{"compound": "clean Cu(111) vs. amorphous HfO2 with 6.7 OH/nm²", "system": "initial uptake of tetraisopropoxohafnium with no inhibitor, precursor at 10 Pa", "method": "transition-state theory on r²SCAN+rVV10 (no better than guessing on published processes)", "remark": "this method missed its lab check on sticking probabilities; first steps on ideal surfaces, not a film's selectivity; one patch of a glass that a learned potential made; this approach missed its lab check on selectivity; uptake on Cu(111) may be too high; uptake on HfO2 may be too high", "log10 of the uptake rate on Cu(111) over that on HfO2 (150 °C)": 0.0, "log10 of the uptake rate on Cu(111) over that on HfO2 (250 °C)": 0.0, "log10 of the uptake rate on Cu(111) over that on HfO2 (350 °C)": 0.0}
{"compound": "fluorine-functionalized amorphous Al2O3 at a coverage of 7.2 F/nm²", "system": "reaction [C6H6N]H* + Hf(NMe2)4 → [C6H6N]Hf(NMe2)3* + HNMe2 (Hf(NMe2)4 = tetrakis(dimethylamido)hafnium) at a full inhibitor layer of aniline (bound by aniline → aniline*; 0.9 per nm²), 1.11 nm² cell", "method": "HSE06-D3(BJ)//r²SCAN+rVV10", "remark": "not checked against measurements; one patch of a glass that a learned potential made; the slab has a lower form", "reaction energy (from the separated reactants to the adsorbed products) [eV]": -1.51, "reaction energy (from the separated reactants to the separated products) [eV]": -0.66}
{"compound": "model of the native oxide film on cobalt, wurtzite CoO(0001) with bridging OH at a surface density of 5.7 nm⁻²", "system": "reaction [C4H9O3P]H* + MoO2Cl2 → [C4H9O3P]MoOCl2(OH)* at a full inhibitor layer of butylphosphonic acid (bound by BuPO3H2 → PC4H10O3* + H*; 2.8 per nm²), 1.40 nm² cell", "method": "HSE06-D3(BJ)//r²SCAN+rVV10", "remark": "not checked against measurements", "transition-state energy (relative to the separated reactants) [eV]": -0.87, "activation barrier (from the adsorbed state) [eV]": 0.41}
{"compound": "clean tungsten (110) surface", "system": "WOCl4 adsorbed on a full inhibitor layer of aniline (bound by aniline → C6H6N* + ½ H2; 2.7 per nm²), less one molecule per cell,, 1.48 nm² cell", "method": "transition-state theory on r²SCAN+rVV10", "remark": "not checked against measurements; with estimated vibrations", "Arrhenius activation energy of molecular desorption (400 °C) [eV]": 4.93, "log10 of the prefactor of molecular desorption in s⁻¹ (400 °C)": 17.7, "log10 of the rate constant of molecular desorption in s⁻¹ (250 °C)": -29.8, "log10 of the rate constant of molecular desorption in s⁻¹ (400 °C)": -19.2, "log10 of the rate constant of molecular desorption in s⁻¹ (550 °C)": -12.5}
{"compound": "monoclinic HfO2(001) after amination to coverages of 3.8 nm⁻² bridging NH2 and 3.8 nm⁻² bridging OH", "system": "reaction O-H* + MoF6 → O-MoF5* + HF, 1.06 nm² cell, gas at 10 Pa", "method": "transition-state theory on HSE06-D3(BJ)//r²SCAN+rVV10", "remark": "r2SCAN+rVV10 missed its lab check on sticking probabilities; a lower path may exist; the slab has a lower form", "log10 of the reverse rate constant in s⁻¹ (250 °C)": 9.8, "log10 of the reaction probability per collision (250 °C)": -0.7}
{"compound": "clean molybdenum (110) surface", "system": "MoO2Cl2 adsorbed on a full inhibitor layer of (dimethylamino)dimethyl(3,3,3-trifluoropropyl)silane (bound by SiMe2(C2H4CF3)(NMe2) → SiC7H15NF3* + ½ H2; 2.0 per nm²), 1.54 nm² cell, gas at 10 Pa", "method": "transition-state theory on rev-vdW-DF2//r²SCAN+rVV10", "remark": "not checked against measurements; the adsorbed precursor is ionized, so this holds only at about one per cell; with estimated vibrations", "log10 of the equilibrium fractional coverage by the intact molecule, ignoring reactions (400 °C)": -8.0}
{"compound": "model native oxide of Mo: a-MoO3, 4.1 OH nm⁻²", "system": "H2O adsorbed on a full inhibitor layer of butanethiol (bound by BuSH + OH* → C4H9S* + H2O; 4.1 per nm²), 1.46 nm² cell", "method": "r²SCAN+rVV10", "remark": "one patch of a glass that a learned potential made", "change in the cell's dipole moment on adsorption (positive if its positive end points outward) [e Å]": 0.01, "zero-point correction to the adsorption energy [eV]": 0.09, "harmonic entropy of adsorption (250 °C, 1 bar) [J/(mol K)]": -139}
{"compound": "clean platinum (111) surface", "system": "(2,4-dimethylpentadienyl)(ethylcyclopentadienyl)ruthenium adsorbed, 1.07 nm² cell", "method": "RPBE//r²SCAN+rVV10", "remark": "not checked against measurements; its electronic state is in doubt; the adsorbed molecule has a nearly broken bond", "molecular adsorption energy (negative if bound) [eV]": 0.62}
{"compound": "bare TiN(100)", "system": "reaction [C6H6N]* + TiI4 → I* + [C6H6N]TiI3* at a full inhibitor layer of aniline (bound by aniline → C6H6N* + ½ H2; 4.5 per nm²), less one molecule per cell,, 1.78 nm² cell", "method": "r²SCAN+rVV10", "Bader charge of the reacting N atom at the transition state [e]": -1.27, "Bader charge of the reacting I atom at the transition state [e]": -0.52}
{"compound": "OH-terminated amorphous TiO2 (4.1 groups/nm²) with Mo(C6H6)* from Mo(C6H6)2 adsorption (C6H6 given off as the byproduct)", "system": "H2 adsorbed, 1.46 nm² cell", "method": "r²SCAN+rVV10", "remark": "one patch of a glass that a learned potential made; the precursor's own reaction is doubtful", "change in the cell's dipole moment on adsorption (positive if its positive end points outward) [e Å]": -0.09, "zero-point correction to the adsorption energy [eV]": 0.16, "harmonic entropy of adsorption (250 °C, 1 bar) [J/(mol K)]": -124}
{"compound": "β-Si3N4(0001) with 6.0 Cl and 6.0 NH per nm²", "system": "tricarbonyl(trimethylenemethane)ruthenium adsorbed, 1.50 nm² cell", "method": "HSE06-D3(BJ)//r²SCAN+rVV10", "remark": "not checked against measurements", "molecular adsorption energy (negative if bound) [eV]": -0.43}
{"compound": "Si(100)-(2×1) with one Si–NH2 and one Si–H per dimer and all Si–NH2 sites along the same edge of the row", "system": "MoCl5 adsorbed, 1.18 nm² cell, gas at 10 Pa", "method": "transition-state theory on optB88-vdW//r²SCAN+rVV10", "remark": "not checked against measurements; includes a rearrangement of the surface; the adsorbed molecule has a nearly broken bond", "log10 of the equilibrium fractional coverage by the intact molecule, ignoring reactions (250 °C)": 0.0}
{"compound": "bare Cu(111)", "system": "reaction Ta(NMe2)5 → C10H29N5Ta* + H* (by C-H scission; Ta(NMe2)5 = pentakis(dimethylamido)tantalum) at a full inhibitor layer of aniline (bound by aniline → C6H6N* + ½ H2; 5.4 per nm²), less one molecule per cell,, 1.48 nm² cell, gas at 10 Pa", "method": "transition-state theory on r²SCAN+rVV10", "remark": "not checked against measurements; from a constrained structure, not a true saddle; the final products' energy is unknown; with estimated vibrations", "log10 of the net rate per site in s⁻¹, ignoring competing reactions (150 °C)": -36.3, "log10 of the net rate per site in s⁻¹, ignoring competing reactions (250 °C)": -29.7, "log10 of the net rate per site in s⁻¹, ignoring competing reactions (350 °C)": -25.2}
{"compound": "amorphous Ta2O5 with 4.7 OH per nm², carrying the product of O-H* + Ru(acac)2(CO)2 → O-Ru(acac)(CO)2* + Hacac", "system": "reaction Ru(acac)(CO)2* + H2 → RuH(CO)2* + Hacac, 1.27 nm² cell", "method": "r²SCAN+rVV10", "remark": "one patch of a glass that a learned potential made; the precursor's own reaction is doubtful; the reference surface relaxed to a lower form; the slab has a lower form", "Bader charge of the reacting Ru atom at the transition state [e]": 1.35}
{"compound": "Cu2O(100) with 5.6 bridging OH per nm² (a model of copper's native oxide), carrying the product of MoCp2H2 → MoH(C5H5)2* + H*", "system": "H2 adsorbed, 1.43 nm² cell", "method": "rev-vdW-DF2//r²SCAN+rVV10", "remark": "not checked against measurements", "molecular adsorption energy (negative if bound) [eV]": -0.08}
{"compound": "clean ruthenium (0001) surface", "system": "reaction C7H5O* + H2 → benzaldehyde + H* at a full inhibitor layer of benzaldehyde (bound by benzaldehyde → C7H5O* + ½ H2; 2.5 per nm²), 1.57 nm² cell", "method": "RPBE//r²SCAN+rVV10", "remark": "r2SCAN+rVV10 missed its lab check on layers' densities and losses", "transition-state energy (relative to the separated reactants) [eV]": 0.35, "largest barrier from a minimum on the path itself [eV]": 0.20, "reaction energy (from the separated reactants to the adsorbed products) [eV]": -0.41, "reaction energy (from the separated reactants to the separated products) [eV]": -0.31, "desorption energy of the gaseous product [eV]": 0.09}
{"compound": "clean rhodium (111) surface", "system": "reaction [C4H9S]* + MoO2Cl2 → Cl* + [C4H9S]MoO2Cl at a full inhibitor layer of butanethiol (bound by BuSH → C4H9S* + ½ H2; 7.0 per nm²), 0.99 nm² cell", "method": "rev-vdW-DF2//r²SCAN+rVV10", "remark": "not checked against measurements; a lower path may exist; an inhibitor lifts off the surface, over an unknown barrier; from a constrained structure, not a true saddle; includes a rearrangement of the surface; its electronic state is in doubt; r2SCAN+rVV10's magnetism here may be an artefact", "transition-state energy (relative to the separated reactants) [eV]": 4.66, "activation barrier (from the adsorbed state) [eV]": 5.08}
{"compound": "amorphous SiO2 with 4.1 OH/nm²", "system": "reaction O-H* + Ru(tmm)(CO)3 → O-Ru(CO)3(tmm·H)* (Ru(tmm)(CO)3 = tricarbonyl(trimethylenemethane)ruthenium) at a full inhibitor layer of phenylphosphonic acid (bound by PhPO3H2 + OH* → PC6H6O3* + H2O; 3.4 per nm²), less one molecule per cell,, 1.45 nm² cell", "method": "HSE06-D3(BJ)//r²SCAN+rVV10", "remark": "not checked against measurements; one patch of a glass that a learned potential made; the slab has a lower form", "transition-state energy (relative to the separated reactants) [eV]": 0.83, "activation barrier (from the adsorbed state) [eV]": 1.70, "shift of the transition-state energy by the inhibitor (inhibited less uninhibited surface, each at its best site) [eV]": 0.71, "reaction energy (from the separated reactants to the adsorbed products) [eV]": 0.04}
{"compound": "hydroxylated wurtzite ZnO(0001), with 5.6 bridging OH per nm²", "system": "reaction MoCl5 → MoCl3* + Cl* + Cl* (in which further bonds part too), 1.08 nm² cell", "method": "optB88-vdW//r²SCAN+rVV10", "remark": "r2SCAN+rVV10 missed its lab check on barriers; a lower path may exist; other bonds change too; the polar slab has an unscreened field", "transition-state energy (relative to the separated reactants) [eV]": -3.98}
{"compound": "H-terminated Si0.5Ge0.5(100)-(2×1) (one H per dimer atom)", "system": "reaction Ge-H* + MoO2Cl2 → Ge-MoO2Cl* + HCl, 1.22 nm² cell, gas at 10 Pa", "method": "transition-state theory on optB88-vdW//r²SCAN+rVV10", "remark": "r2SCAN+rVV10 missed its lab check on sticking probabilities; one random arrangement of the alloy; with estimated vibrations", "log10 of the rate constant of the reaction from the adsorbed state in s⁻¹ (250 °C)": 2.6}
{"compound": "disordered RuO2 adlayer on Ru(0001) with surface OH coverage of 3.8 per nm² (model of native RuOx on Ru)", "system": "H2 adsorbed on a full inhibitor layer of acetylacetone (enol) (bound by Hacac + OH* → C5H7O2* + H2O; 2.5 per nm²), 1.57 nm² cell", "method": "transition-state theory on r²SCAN+rVV10", "remark": "this method missed its lab check on layers' densities and losses; may be too slow, as its settled product isn't used; one patch of a glass that a learned potential made", "Arrhenius activation energy of molecular desorption (250 °C) [eV]": 0.01, "log10 of the prefactor of molecular desorption in s⁻¹ (250 °C)": 12.9, "log10 of the rate constant of molecular desorption in s⁻¹ (150 °C)": 12.8, "log10 of the rate constant of molecular desorption in s⁻¹ (250 °C)": 12.8, "log10 of the rate constant of molecular desorption in s⁻¹ (350 °C)": 12.8, "log10 of the rate constant of molecular desorption in s⁻¹ (450 °C)": 12.8}